Calculated properties

| Crystal | Space group | Case | Method | Result | observed |
|---|---|---|---|---|---|
| tetragonal Sn13C | I-4m2 | at 4 gigapascals | r²SCAN | relative volume change -6.902 % | - |
| monoclinic GaInO3 | C2/c | - | SCAN+rVV10 | calculated smallest direct gap 2.092 eV | GaInO3 (β-Ga2O3 type, C2/m): band gap = 3.3 eV (approximate) |
| AlO | Imm2 | - | HSE | mass density 2.450 g/cc; mean nearest-neighbour distance 1.807 Å; cell parameter a 2.950 Å; lattice parameter b 8.277 Å; unit-cell edge length c 4.771 Å; mean bond length between the Al site and its 3 nearest neighbours 1.811 Å | - |
| monoclinic Ti2PtCuCo2Si6 | Pm | - | MACE-MPA-0 (machine-learned potential) | softest optical mode frequency at q = 0 (negative if unstable) 56.21 cm-1 | - |